First-principles data

Calculations on a N dopant on an O site (N_O) in α-quartz silicon dioxide in P3221 (charge 0, spin 1/2, about C1 symmetry, nucleus: O with 2 Si at 1.61 Å, 2.69 Å from the atom with the most spin, the lower in isotropic coupling's size of 2 such) with HSE06 yield a principal ¹⁷O hyperfine value (smallest in size) of -0.89 MHz, a principal ¹⁷O hyperfine value (middle in size) of -1.37 MHz, a principal ¹⁷O hyperfine value (largest in size) of -4.48 MHz and a core-polarization part of the isotropic ¹⁷O hyperfine coupling of 0.58 MHz.